Simulation summary

vdW-DF2 run on tetragonal ordered In0.5Ga0.5BN2 in I-42m, #121, neutral antisite Ga on the B sublattice, supercell size: 72 atoms, reference: pure elements (remark: doubtful: it includes the strain energy of another functional's geometry) finished: formation energy E_f = 1.5 eV
PET-MAD-S 1.6 (machine-learned potential) run on β-Hg in I4/mmm, neutral H interstitial, 32-atom cell, from the pure elements (remark: doubtful: it relaxed to a cell whose proportions differ from the given one's by over 8%) finished: formation energy E_f = 0.9 eV
vdW-DF3-opt2 run on hexagonal Ge3Sc10Te3 in P-62m, #189, neutral antisite Ge on the Te sublattice, supercell size: 32 atoms, reference: pure elements (remark: doubtful: it includes the strain energy of another functional's geometry) finished: formation energy E_f = 0.0 eV
r2SCAN+rVV10+SOC run on orthorhombic AgMo5NbPt in Pmm2, #25, neutral antisite Mo on the Ag sublattice, supercell size: 32 atoms, reference: pure elements (remark: doubtful: it includes the strain energy of another functional's geometry) finished: formation energy E_f = -1.5 eV
SevenNet-l3i5 (machine-learned potential) run on orthorhombic Al5As7Ga2 in Imm2, #44, neutral native Al interstitial, supercell size: 28 atoms, reference: pure elements finished: formation energy E_f = 2.2 eV
HSE06 run on monoclinic C5OTi6 in C2/m, #12, neutral Ti vacancy (site 2 of 2), supercell size: 36 atoms, reference: pure elements (remark: doubtful: it includes the strain energy of another functional's geometry) finished: formation energy E_f = 7.0 eV
r2SCAN run on monoclinic In4N8ScY3 in Cm, #8, neutral N vacancy (next to 4 In and 2 Y), supercell size: 32 atoms, reference: pure elements finished: formation energy E_f = 2.4 eV
mBEEF run on tetragonal As2Sr4Te in I4_1/amd, #141, neutral antisite Te on the As sublattice, supercell size: 28 atoms, reference: pure elements (remark: doubtful: it includes the strain energy of another functional's geometry) finished: formation energy E_f = 0.1 eV
r2SCAN+rVV10 run on CoPdSi in P4/nmm, neutral Pd vacancy, 24-atom cell, from the pure elements finished: formation energy E_f = 2.3 eV
LDA run on monoclinic ordered AlP0.375As0.5Sb0.125 in Pm, #6, neutral Sb vacancy, supercell size: 64 atoms, reference: pure elements (remark: doubtful: it includes the strain energy of another functional's geometry) finished: formation energy E_f = 2.6 eV
SevenNet-0 (machine-learned potential) run on AsInS3, neutral S vacancy (next to 1 As and 2 In) in a sheet, supercell size: 20 atoms, reference: pure elements finished: formation energy E_f = 1.0 eV
PBEsol run on tetragonal ordered Zr0.25Ti0.75Pd3 in P4/mmm, #123, neutral Ti vacancy (site 1 of 2), supercell size: 32 atoms, reference: pure elements finished: formation energy E_f = 3.2 eV